With RPBE//r²SCAN+rVV10, we obtain for the reaction H2O(g) → O(surface) + H2(g) on initially bare Si0.5Ge0.5(100), with buckled dimers (p(2×2)), after adsorbing 0.8 O per nm² (1.23 nm² cell) (remark: r2SCAN+rVV10 missed its lab check on metals; a rebuilt layer, which a real surface needn't reach; one random arrangement of the alloy) a mean reaction energy (from zero up to this coverage) of -0.84 eV.
With RPBE//r²SCAN+rVV10, we obtain for the reaction HCl(g) → HCl(surface, split or whole) on initially clean, siloxane-terminated α-quartz SiO₂(0001) surface after adsorption of 2.8 HCl molecules per nm² (1.44 nm² cell) (remark: not checked against measurements; a rebuilt layer, which a real surface needn't reach) a mean reaction energy (from 1.4 per nm² up to this coverage) of -0.46 eV.
Calculations on the reaction HBr(g) → Br(surface) + 1/2 H2(g) on Br-covered ZrN(100) at a coverage of 2.4 Br atoms/nm², starting from the clean surface (0.84 nm² cell) with RPBE//r²SCAN+rVV10 (remark: not checked against measurements) yield a mean reaction energy (from zero up to this coverage) of -1.98 eV.
With rev-vdW-DF2//r²SCAN+rVV10, we obtain for the reaction H(surface) + HF(g) → F(surface) + H2(g) on germanium (100)-(2×1) with a single hydrogen on each dimer atom, after 0.8 H per nm² are replaced by fluorine (1.28 nm² cell) (remark: r2SCAN+rVV10 missed its lab check on metals) a mean reaction energy (from zero up to this coverage) of -0.38 eV.
With r²SCAN+rVV10, we obtain for the reaction Cl(g) → Cl(surface) on clean Au(111) surface after uptake of 20.6 Cl atoms/nm² (0.87 nm² cell) (remark: this method missed its lab check; a lower structure may exist; a rebuilt layer, which a real surface needn't reach) a mean reaction energy (from zero up to this coverage) of -2.06 eV.
With rev-vdW-DF2//r²SCAN+rVV10, we obtain for the reaction F(g) → F(surface) on F-covered GaAs(110) at a coverage of 17.7 F atoms/nm², starting from the clean surface (1.35 nm² cell) (remark: r2SCAN+rVV10 missed its lab check on metals; a rebuilt layer, which a real surface needn't reach) a mean reaction energy (from zero up to this coverage) of -4.39 eV.
Calculations on the reaction O(surface) + F2(g) → 2 F(surface) + 1/2 O2(g) on hexagonal La₂O₃(0001), originally bare, after O-to-F substitution of 1.7 O per nm² at 2 F per replaced O (1.20 nm² cell) with r²SCAN+rVV10 (remark: not checked against measurements) yield a mean reaction energy (from zero up to this coverage) of -5.81 eV.
Calculations on the reaction 1/2 F2(g) → F(surface) on Ir(111) surface with a quarter monolayer of fcc-hollow O ((2×2) ordered) after taking up 3.9 F per nm² (1.02 nm² cell) with rev-vdW-DF2//r²SCAN+rVV10 (remark: r2SCAN+rVV10 missed its lab check) yield a mean reaction energy (from zero up to this coverage) of -2.50 eV.
Calculations on the reaction H2O(g) → O(surface) + H2(g) on rearranged form of bare C54-TiSi2(001), after adsorbing 11.5 O per nm² (1.57 nm² cell) with RPBE//r²SCAN+rVV10 (remark: not checked against measurements; a rebuilt layer, which a real surface needn't reach; r2SCAN+rVV10's magnetism here may be an artefact) yield a mean reaction energy (from zero up to this coverage) of -1.17 eV.
Calculations on the reaction N(surface) + 3 HF(g) → 3 F(surface) + NH3(g) on F-substituted (2.2 N per nm², 3 F per N removed) AlN(101̄0) with one F atop each top Al and one H atop each top N (0.93 nm² cell) with RPBE//r²SCAN+rVV10 (remark: not checked against measurements; a rebuilt layer, which a real surface needn't reach) yield a mean reaction energy (from zero up to this coverage) of -2.19 eV and a mean reaction energy (from 1.1 per nm² up to this coverage) of -2.55 eV.
Calculations on the reaction HF(g) → HF(surface, split or whole) on GaN(0001) (0.75 ML OH and 0.25 ML H₂O filling the Ga top sites) + 5.7 HF adsorbed per nm² (1.05 nm² cell) with rev-vdW-DF2//r²SCAN+rVV10 (remark: not checked against measurements; a rebuilt layer, which a real surface needn't reach; the polar slab has an unscreened field; the starting surface has a lower form) yield a mean reaction energy (from zero up to this coverage) of -1.14 eV and a mean reaction energy (from 3.8 per nm² up to this coverage) of -0.81 eV.
With rev-vdW-DF2//r²SCAN+rVV10, we obtain for the reaction F(g) → F(surface) on initially bare Rh(100), after adsorbing 0.9 F per nm² (1.15 nm² cell) (remark: r2SCAN+rVV10 missed its lab check) a mean reaction energy (from zero up to this coverage) of -4.01 eV.
With RPA@PBEsol//r²SCAN+rVV10, we obtain for the reaction HF(g) → HF(surface, split or whole) on bare m-ZrO₂(001) + 0.9 HF(ads)/nm² in a rearranged geometry (1.07 nm² cell) (remark: not checked against measurements) a mean reaction energy (from zero up to this coverage) of -2.45 eV.
Calculations on the reaction I(g) → I(surface) on initially bare Si(111), with adatoms and rest atoms (2×2), after adsorbing 11.7 I per nm² (1.53 nm² cell) with RPBE//r²SCAN+rVV10 (remark: r2SCAN+rVV10 missed its lab check on metals; a rebuilt layer, which a real surface needn't reach) yield a mean reaction energy (from zero up to this coverage) of -1.69 eV.
Calculations on the reaction O(g) → O(surface) on 29.8 O/nm² adsorbed on the initially bare 4H-SiC (112̄0) surface (1.07 nm² cell) with RPBE//r²SCAN+rVV10 (remark: r2SCAN+rVV10 missed its lab check on metals; a rebuilt layer, which a real surface needn't reach) yield a mean reaction energy (from zero up to this coverage) of -5.94 eV.
With r²SCAN+rVV10, we obtain for the reaction N(g) → N(surface) on clean Ag(111) surface after uptake of 4.6 N atoms/nm² (0.86 nm² cell) (remark: this method missed its lab check; a rebuilt layer, which a real surface needn't reach) a mean reaction energy (from zero up to this coverage) of -2.19 eV.
With RPBE//r²SCAN+rVV10, we obtain for the reaction O(surface) + Cl2(g) → 2 Cl(surface) + 1/2 O2(g) on initially bare (111) surface of Cu₂O after replacing 2.4 O per nm² with 2 Cl each (1.24 nm² cell) (remark: not checked against measurements; a rebuilt layer, which a real surface needn't reach) a mean reaction energy (from zero up to this coverage) of -1.56 eV.
With rev-vdW-DF2//r²SCAN+rVV10, we obtain for the reaction O(surface) + 2 HF(g) → 2 F(surface) + H2O(g) on initially bare rutile-phase GeO₂(110) with O replaced by F (2 F per O) at an areal density of 1.9 O nm⁻² (1.07 nm² cell) (remark: not checked against measurements; sensitive to the slab's thickness) a mean reaction energy (from zero up to this coverage) of -1.34 eV and a mean reaction energy (from 0.9 per nm² up to this coverage) of -1.34 eV.
With rev-vdW-DF2//r²SCAN+rVV10, we obtain for the reaction 1/2 F2(g) → F(surface) on clean Nb(110) surface after uptake of 9.8 F atoms/nm² (0.92 nm² cell) (remark: r2SCAN+rVV10 missed its lab check) a mean reaction energy (from zero up to this coverage) of -4.76 eV and a mean reaction energy (from 6.5 per nm² up to this coverage) of -4.70 eV.
With HSE06//r²SCAN+rVV10, we obtain for the reaction HBr(g) → Br(surface) + 1/2 H2(g) on Br-covered InP(110) at a coverage of 2.7 Br atoms/nm², starting from the clean surface (1.47 nm² cell) (remark: r2SCAN+rVV10 missed its lab check on metals; a rebuilt layer, which a real surface needn't reach) a mean reaction energy (from zero up to this coverage) of -1.02 eV.
Calculations on the reaction OH(surface) + 1/2 Cl2(g) → Cl(surface) + 1/2 O2(g) + 1/2 H2(g) on hydroxylated tetragonal SrTiO₃(001) surface with SrO termination in reconstructed form, carrying OH that bridge two Sr and lattice OH, after 1.7 OH per nm² were exchanged for Cl (1.21 nm² cell) with RPBE//r²SCAN+rVV10 (remark: not checked against measurements) yield a mean reaction energy (from zero up to this coverage) of 0.44 eV.
Calculations on the reaction H(surface) + 1/2 Br2(g) → Br(surface) + 1/2 H2(g) on diamond(100)-(2×1), with one H on each dimer atom, after replacing 1.0 H per nm² by Br (1.01 nm² cell) with HSE06//r²SCAN+rVV10 (remark: r2SCAN+rVV10 missed its lab check on metals) yield a mean reaction energy (from zero up to this coverage) of 0.30 eV.
Calculations on the reaction HCl(g) → HCl(surface, split or whole) on hydroxyl-terminated bixbyite Y₂O₃(111) (3.1 bridging OH nm⁻²) with an additional 1.0 HCl nm⁻² adsorbed (1.94 nm² cell) with RPBE//r²SCAN+rVV10 (remark: not checked against measurements; a rebuilt layer, which a real surface needn't reach) yield a mean reaction energy (from zero up to this coverage) of -1.87 eV and a mean reaction energy (from 0.5 per nm² up to this coverage) of -1.56 eV.
Calculations on the reaction HBr(g) → Br(surface) + 1/2 H2(g) on Br-covered CoSi₂(111), Si-Co-Si trilayer terminated (16.4 Br per nm², starting from the bare surface) (1.10 nm² cell) with r²SCAN+rVV10 (remark: not checked against measurements; a rebuilt layer, which a real surface needn't reach; r2SCAN+rVV10's magnetism here may be an artefact) yield a mean reaction energy (from zero up to this coverage) of -0.71 eV.